Computed values

SrHBr2 (space group Pm); PET-OMAD-S+D3(BJ) (machine-learned potential); K0 26 GPa
tetragonal ZrW4Mo5 (space group No. 123); PBEsol; K0 262 GPa
tetragonal Ti2MoCr3 (space group No. 123); PBEsol; K0 204 GPa
Sr2PbSnO6 (space group P21/c); PBEsol; K0 132 GPa
monoclinic Zr3MoVRuSi3 (space group No. 6); PET-OMat-S (machine-learned potential); K0 165 GPa
TiCo8 (space group I4/mmm); EAM (force field); K0 166 GPa
Ag2GeSiS4 (space group Pmn21); PET-OMAD-S (machine-learned potential); K0 49 GPa
tetragonal Ti5GaSb2 (space group No. 140); PET-OMat-S (machine-learned potential); K0 115 GPa
monoclinic Ni3Al2AgCu9 (space group No. 8); EAM (force field); K0 100 GPa
monoclinic ScIn2GaAl3N7 (space group No. 8); MACE-MPA-0 (machine-learned potential); K0 152 GPa
tetragonal Ca2HFBr2 (space group No. 115); optB88-vdW; K0 30 GPa
Hf7ZrFe2Ni2As4 (space group Cm); PET-OMat-S (machine-learned potential); K0 143 GPa
monoclinic Y4Se3STe2 (space group No. 5); HSE06; K0 44 GPa
tetragonal BaMn2PAs (space group No. 107); MACE-MPA-0 (machine-learned potential); K0 80 GPa
tetragonal ZrFe4Ge2 (space group No. 136); PBEsol; K0 199 GPa
tetragonal Cd2Hg2ZnS5 (space group No. 119); Stillinger-Weber (force field); K0 69 GPa